DFT results

crystal; case; functional; median of the energy distribution of optical transitions [eV]; hole conductivity effective mass (directional harmonic mean) [m_0]
tetragonal BiOBr; (001) biaxial strain, ε = -3%; DFT (LDA); 5.458; 1.198